First-principles data

When MgO₄Y₂ (space group Fd3̄m) is calculated with r²SCAN, the formation energy from the elements is -3.4 eV/atom.
When Ti5Co2AlC5 (space group P4/mmm) is calculated with GGA-PBEsol, the formation energy from the elements is -0.8 eV/atom.
When NbS₃V (space group P3̄) is calculated with r2SCAN+rVV10, the formation energy from the elements is -1.4 eV/atom.
When C₂CrHfMg₂N₂ (space group P6₃/mmc) is calculated with r²SCAN, the formation energy from the elements is -0.8 eV/atom.
We ran r2SCAN+rVV10 on Sb₃Te₅ (space group C2/m) and found that its formation energy from the elements is -0.1 eV/atom.
When Li₆O₄ (space group P3̄m1) is calculated with r²SCAN, the formation energy from the elements is -1.8 eV/atom.
When Al₄GaN₅ (space group P2₁) is calculated with r²SCAN, the formation energy from the elements is -1.4 eV/atom.
We ran r²SCAN on Cu₃W (space group P3̄m1) and found that its formation energy from the elements is 0.3 eV/atom.
When N₃SiTa (space group P6₃/mmc) is calculated with r²SCAN, the formation energy from the elements is -1.0 eV/atom.
When Ca₂S₄Zr (space group Cmmm) is calculated with r2SCAN+rVV10, the formation energy from the elements is -2.2 eV/atom.
We ran r2SCAN+rVV10 on F₆NbZn (space group P1̄) and found that its formation energy from the elements is -3.0 eV/atom.
We ran r²SCAN on CaSc₂Si₂ (space group P2₁/c) and found that its formation energy from the elements is -0.7 eV/atom.
We ran r²SCAN on SrAg3GaSe4 (space group C2/c) and found that its formation energy from the elements is -0.8 eV/atom.
We ran r2SCAN+rVV10 on B₂GeSe₅ (space group I4₁/a) and found that its formation energy from the elements is -0.2 eV/atom.
When B₄BiN₄ (space group R3̄m) is calculated with vdW-DF3-opt2, the formation energy from the elements is -1.2 eV/atom.
We ran r²SCAN on Cu₂Ge₂RhSi₂Ti₂ (space group Cmcm) and found that its formation energy from the elements is -0.4 eV/atom.
When Fe₃C₄H₆S₃ (space group C2/m) is calculated with GGA-PBEsol, the formation energy from the elements is -0.3 eV/atom.
When Cu₄O₄STe (space group P4/mmm) is calculated with r2SCAN+rVV10, the formation energy from the elements is -0.5 eV/atom.
When ReSc₂ (space group R3̄m) is calculated with r²SCAN, the formation energy from the elements is -0.1 eV/atom.
When Ge₂O₆Si (space group P4₂/mnm) is calculated with r²SCAN, the formation energy from the elements is -2.2 eV/atom.
When PtSe₄W (space group P312) is calculated with r2SCAN+rVV10, the formation energy from the elements is -0.5 eV/atom.
When MnFeO3 (space group Cc) is calculated with r2SCANh, the formation energy from the elements is -1.9 eV/atom.
When Ir₂Ni₂S₅ (space group P1̄) is calculated with r2SCAN+rVV10, the formation energy from the elements is -0.5 eV/atom.
When AgCrVO4 (space group Pmma) is calculated with r2SCAN+U, the formation energy from the elements is -2.0 eV/atom.
When Ag3NiNbO5 (space group P-1) is calculated with r2SCAN+U, the formation energy from the elements is -1.4 eV/atom.
When CoNi₅Si₄ (space group P2₁/m) is calculated with r²SCAN, the formation energy from the elements is -0.4 eV/atom.
When MgSbTe (space group Cm) is calculated with r2SCAN+rVV10, the formation energy from the elements is -0.5 eV/atom.
We ran r²SCAN on Co2NbSi (space group Cmc21) and found that its formation energy from the elements is -0.5 eV/atom.
When Ba3YInSb4 (space group P21/m) is calculated with r²SCAN, the formation energy from the elements is -1.1 eV/atom.
We ran r²SCAN on GeSc₂ (space group I4/mmm) and found that its formation energy from the elements is -0.6 eV/atom.
When Cu₅SSi₂ (space group P1̄) is calculated with r²SCAN, the formation energy from the elements is -0.1 eV/atom.
When tungsten diboride (space group Pnma) is calculated with r²SCAN, the formation energy from the elements is -0.2 eV/atom.